Formula  Symmetry  System  Functional  Remark  Result  lab value
Pd5Se  C2/m  -  LDA  -  calculated band gap 0.00 eV  -
MAX-phase V$_{2}$CGe  -  (11$\bar{2}$0) slab, 5.9 Å slab  HSEsol  -  density of states within about 0.2 eV of the Fermi level 0.434 states/eV per atom  -
SrAg$_{2}$Zn$_{2}$  No. 129  (100) slab, 6.7 Å slab  optB88-vdW  -  work function 3.67 eV  -
PrAgPb  No. 186  -  PBEsol+SOC  not the ground state  density of states within about 0.2 eV of the Fermi level 2.532 states/eV per atom; largest spin moment on one atom 1.986 μB; largest orbital moment on one atom, in size 1.623 μB  -
Hf$_{6}$NiSi$_{2}$  No. 189  germanium replacing silicon, 1 out of 6  r2SCAN  -  substitution energy 0.05 eV  -
Ca6PdSb2  P-62m  -  r2SCAN  -  density of states within about 0.4 eV of the Fermi level 0.536 states/eV per atom  -
Ag$_{3}$Cu$_{2}$Al$_{3}$  No. 156  (11$\bar{2}$0) slab, 4.3 Å slab  LDA  doubtful  density of states within about 0.2 eV of the Fermi level 0.395 states/eV per atom  -
dittmarite-type KH$_{2}$MnPO$_{5}$  -  (100) slab, 8.5 Å slab  r2SCAN  not the ground state  largest spin moment on one atom 4.564 μB  -
Sn$_{2}$Ge$_{2}$SeS$_{5}$  No. 4  -  HSE12s  doubtful: it includes the strain energy of another functional's geometry  energy of mixing from SnGeSe3 and SnGeS3 in the P21/c structure 1.215 meV/atom  -
Ti$_{5}$Pt$_{3}$Ni$_{2}$Ge$_{5}$  No. 5  indium replacing germanium (site 1 of 3), 1 out of 10  r²SCAN+SOC  doubtful: it includes the strain energy of another functional's geometry  substitution energy 1.39 eV  -
MgScSe$_{2}$  No. 164  neutral selenium interstitial, 36-atom host supercell  r2SCAN  -  density of states within about 0.4 eV of the Fermi level 0.263 states/eV per atom  -
V5P3  P63/mcm  neutral P-on-V antisite (8-fold site), 32-atom cell, P-rich  r²SCAN+D3(BJ)  -  formation energy 1.85 eV  -
Ga$_{7}$N$_{2}$P$_{2}$As$_{3}$  No. 1  sulfur replacing nitrogen (site 2 of 2), 1 out of 4  LDA  doubtful: it includes the strain energy of another functional's geometry  substitution energy -0.87 eV  -
rock-salt ZrN  Fm-3m  (001) surface, 15.9 Å film  r2SCAN  -  surface energy 1.57 J/m2  -
FeAg$_{3}$F$_{7}$  No. 65  bromine replacing fluorine (2-fold site), Br doping level: 7.14%  r2SCAN  not the ground state  density of states within about 0.4 eV of the Fermi level 0.265 states/eV per atom; spin polarisation near the Fermi level 50.80 %; net spin moment of the cell 8.001 μB; largest spin moment on one atom 4.037 μB  -
anti-ThCr2Si2-type Gd$_{2}$BiO$_{2}$  -  (100) slab, 7.7 Å slab  r2SCAN  doubtful  density of states within about 0.2 eV of the Fermi level 0.164 states/eV per atom; spin polarisation near the Fermi level 18.89 %  -
MnCo3Ga4  P4/mmm  (110) surface, 3.9 Å film  HSE06  -  magnetic moment 1.13 μB/atom  -
Ga$_{2}$AlN$_{2}$P  No. 186  mercury replacing gallium (3-fold site), Hg doping level: 6.25%  PBEsol  -  density of states within about 0.4 eV of the Fermi level 0.060 states/eV per atom  -
Y$_{2}$Pt$_{2}$Sn  No. 127  silver replacing platinum, 1 out of 12  BEEF-vdW  doubtful: it includes the strain energy of another functional's geometry  substitution energy 1.57 eV  -
InSb  -  -  r²SCAN50  -  calculated widest gap near the Fermi level 2.436 eV; calculated gap between filled and empty levels 2.436 eV  band gap = 0.17 eV (zincblende, 300 K)
FePt$_{2}$Au  No. 123  (110) slab, 5.9 Å slab  PET-OMat-S (machine-learned potential)  -  surface energy 1.70 J/m2  -
Y$_{6}$Ga$_{2}$Al  No. 189  (10$\bar{1}$0) slab, 20.2 Å slab  BEEF-vdW  doubtful: it includes the strain energy of another functional's geometry  surface energy 1.04 J/m2  -
GeBi$_{4}$Te$_{7}$  No. 164  lithium replacing bismuth (site 2 of 2), Li doping level: 8.33%  r²SCAN+rVV10  -  lattice constant a 4.326 Å; lattice constant c 24.13 Å; mean distance from the doped site to its 6 nearest neighbours 3.043 Å; change in volume per atom -2.638 %  -
Ta6NbCo6  R-3m  (10-11) surface, 4.2 Å film  PBEsol  -  work function 4.21 eV  -
CaRu$_{2}$Ga$_{3}$  No. 63  -  PET-OMAD-S (machine-learned potential)  -  formation energy -0.39 eV/atom  -
cubic TaC  -  sulfur replacing carbon, 1 out of 27  r2SCAN  -  lattice constant a 4.487 Å; mean distance from the doped site to its 6 nearest neighbours 2.454 Å; change in volume per atom 1.691 %  -
Mg$_{2}$HfSnO$_{6}$  No. 146  lutetium replacing hafnium, 1 out of 4  PBEsol  -  substitution energy 2.91 eV  -
La$_{5}$P$_{4}$S  No. 139  (100) slab, 8.4 Å slab  r²SCAN+SOC  -  work function 2.59 eV  -
Ti$_{2}$CF$_{2}$  -  neutral missing carbon atom in a sheet, 45-atom host supercell  r²SCAN+D3(BJ)-ATM  -  work function 4.62 eV  -
MnPt$_{2}$Se$_{6}$  -  neutral selenium-on-platinum antisite in a sheet, 27-atom host supercell  PBEsol  -  electron affinity 4.91 eV  -
SrPtZn  No. 62  (010) slab, 8.9 Å slab  PBEsol  -  surface energy 0.97 J/m2  -
Fr$_{5}$HF$_{4}$  No. 87  (001) slab, 12.3 Å slab  HSE06  -  distance between the film's outermost nuclei 9.520 Å; shortest distance between two atoms 2.977 Å  -